Computed values

Al1 Ga2 In1 S6 (No. 8), uniaxial strain ε = -1.5% along [010] / PBEsol / first-shell Al bond distance (max.): 2.580 Å / avg. transverse strain εT: 0.473 %
Al1 B7 N8 (No. 44), P = 8 GPa / PBE+D3(BJ) / first-shell Al bond distance (max.): 1.629 Å / change in cell volume: -13.43 %
θ-Al2O3 (C2/m), -3% biaxial strain in the (001) plane / PBEsol / first-shell Al bond distance (max.): 1.947 Å / out-of-plane strain normal to (001): 2.051 %
Al1 Si2 Y2 (No. 71), uniaxial strain ε = +3% along [010] / r²SCAN / first-shell Al bond distance (max.): 2.649 Å / avg. transverse strain εT: -0.736 %
Al2ScInN4 (P2/m), +0.8% uniaxial strain along [001] / r²SCAN / first-shell Al bond distance (max.): 2.106 Å / avg. transverse strain εT: -0.170 %
Al2 Cu1 (No. 12), biaxial ε∥ = -1%, (001) plane / r²SCAN / first-shell Al bond distance (max.): 2.819 Å / out-of-plane strain normal to (001): 1.200 %
Ag3 Al5 Cu4 (No. 35) / PBEsol / first-shell Al bond distance (max.): 3.198 Å
ordered In0.8Al0.2N (No. 12), biaxial ε∥ = +2%, (001) plane / PBEsol / first-shell Al bond distance (max.): 2.199 Å / out-of-plane strain normal to (001): -1.434 %